* (101) face of alpha-cristobalite SiO₂ carrying 4.9 hydroxyls per square nanometre as single silanols, C atom (in a molecule with no bond to the surface; bonded to 3 H and C; one of 6 alike) of intact adsorbed 2,2,6,6-tetramethyl-3,5-heptanedione (enol), surface coverage 0.61 nm⁻²: PBEsol ΔSCF on r²SCAN+rVV10 geometries (remark: its lab check passed, but had no case like this) carbon 1s ionisation energy referred to the adsorbate-free surface's vacuum level after calibration against a single measured line 290.24 eV